OsPd5 in No. 65 by DFT (r2SCAN) -> enthalpy of formation 0.2 eV per atom
Ca4Sn2TeSe5 in C2/m by DFT (r2SCAN) -> enthalpy of formation -1.6 eV per atom
V3Ta2NbC6 in No. 99 by DFT-PBEsol -> enthalpy of formation -0.5 eV per atom
Ca2ZnGa in No. 225 by DFT (r2SCAN) -> enthalpy of formation -0.4 eV per atom
BaPdH2 in R-3m by RPA@r2SCAN -> enthalpy of formation -0.5 eV per atom
W2CuNi in No. 123 by PET-OMat-S (machine-learned potential) -> enthalpy of formation 0.2 eV per atom
Zr2GeSi2 in No. 15 by DFT (r2SCAN) -> enthalpy of formation -0.6 eV per atom
Y2Au2Te in No. 187 by DFT (r2SCAN) -> enthalpy of formation -1.1 eV per atom
Ti3VC2Ge2 in No. 156 by DFT (r2SCAN) -> enthalpy of formation -0.8 eV per atom
Sc3NiAu2 in No. 123 by DFT-PBEsol -> enthalpy of formation -0.7 eV per atom
cubic GaSb by hybrid DFT (HSE06) (remark: doubtful: it includes the strain energy of another functional's geometry) -> enthalpy of formation -0.2 eV per atom [measured: formation enthalpy = -44 kJ/mol (zincblende, 298 K)]
KRbIn2As2O in No. 8 by hybrid DFT (HSE06) -> enthalpy of formation -0.8 eV per atom
SnPbSi2CGe3 in No. 8 by PET-MAD-S 1.6 (machine-learned potential) -> enthalpy of formation 0.3 eV per atom
Zr3Cu4Si2 in P-62m by optB88-vdW -> enthalpy of formation -0.5 eV per atom
CsScS2 in No. 166 by DFT (r2SCAN) -> enthalpy of formation -2.0 eV per atom
V2Al in Cmcm by PET-OMat-S (machine-learned potential) -> enthalpy of formation -0.2 eV per atom
Lu2Se3 in No. 12 by DFT (r2SCAN) -> enthalpy of formation -2.1 eV per atom
ordered Hf0.5Ti0.5Ir3 in No. 225 by MS-PBEl -> enthalpy of formation -0.8 eV per atom
W6GeSi2 in No. 189 by hybrid DFT (HSE06) -> enthalpy of formation 0.1 eV per atom
Ga3AlP3As in No. 38 by MS0 -> enthalpy of formation -0.5 eV per atom
YLuH4 in No. 123, periodic 1/1 multilayer by hybrid DFT (HSE06) -> enthalpy of formation -0.8 eV per atom
NbMo5Pt2 in No. 115 by BEEF-vdW -> enthalpy of formation -0.1 eV per atom
In4GaN5 in Imm2 by PET-OMAD-S+D3(BJ) (machine-learned potential) -> enthalpy of formation -0.2 eV per atom
Ti3Au in P4/mmm by DFT (r2SCAN) -> enthalpy of formation -0.3 eV per atom